DFT results

ordered Mg0.25Zn0.75O (R-3m) was studied in r²SCAN, where its formation enthalpy equals -1.9 eV per atom.
Within AM05, ZnMgSr (P4/nmm) is found to have a formation enthalpy of -0.1 eV per atom.
Within LDA, Mg2SrAsP (P3m1) (3/3 superlattice) (remark: doubtful: it includes the strain energy of another functional's geometry) is found to have a formation enthalpy of -1.0 eV per atom.
Within rev-vdW-DF2, Al3NbTi2 (Cmmm) is found to have a formation enthalpy of -0.4 eV per atom.